Al2SnSe (I-42d, No. 122), (110) biaxial strain, ε = +1%; GGA-PBEsol; volume 27.0 Å³/atom
NbSi4C5 (P3m1, No. 156); MACE-MPA-0 (machine-learned potential); volume 11.4 Å³/atom